Simulation summary

PBEsol predicts that the (0 0 1) facet of MgHf2O5 (Cmcm) (5.2 Å slab) has an ionization energy of 5.48 eV.
HSE06 gives the (100) surface of MgHg2Se3 (Imm2) (10.8 Å film) an ionization energy of 6.12 eV.